With r2SCAN+SOC, we obtain for Cs₂SeI₂Br₄ (space group I4/mmm) a valence spin splitting of 0.00 meV, a valence spin splitting coefficient α of 0.00 eV Å, a conduction spin splitting of 0.00 meV and a conduction spin splitting coefficient α of 0.00 eV Å.
Calculations on NaBa₂LaF₈ (sodium barium lanthanum fluoride) (space group I4̄m2) with r2SCAN+SOC yield a valence spin splitting of 2 meV, a valence spin splitting coefficient α of 0.05 eV Å and a conduction spin splitting of 12 meV.
Calculations on C₁₈H₂₆F₁₂HgN₂P₂S₂ (space group P1̄) with r2SCAN+SOC yield a valence spin splitting of 0.00 meV, a valence spin splitting coefficient α of 0.00 eV Å, a conduction spin splitting of 0.00 meV and a conduction spin splitting coefficient α of 0.00 eV Å.
With r2SCAN+SOC, we obtain for La₃Sb₅O₁₂ (space group I4̄3m) a valence spin splitting of 0.00 meV and a conduction spin splitting of 3 meV.
With r2SCAN+SOC, we obtain for Ba3Al2Bi4 (space group C2/c) a valence spin splitting of 0.00 meV, a valence spin splitting coefficient α of 0.00 eV Å, a conduction spin splitting of 0.00 meV and a conduction spin splitting coefficient α of 0.00 eV Å.
With r2SCAN+SOC, we obtain for Ba₂AuP (barium gold phosphide) (space group R3m) a valence spin splitting of 26 meV, a valence spin splitting coefficient α of 0.22 eV Å, a conduction spin splitting of 42 meV and a conduction spin splitting coefficient α of 0.50 eV Å.
With r2SCAN+SOC, we obtain for Ca3SiAs4 (space group Pnma) a valence spin splitting of 0.00 meV, a valence spin splitting coefficient α of 0.00 eV Å, a conduction spin splitting of 0.00 meV and a conduction spin splitting coefficient α of 0.00 eV Å.
With r2SCAN+SOC, we obtain for SrSn₂Te₃ (strontium tin telluride) (space group Pmc2₁) a valence spin splitting of 110 meV, a valence spin splitting coefficient α of 1.0 eV Å, a conduction spin splitting of 22 meV and a conduction spin splitting coefficient α of 0.50 eV Å.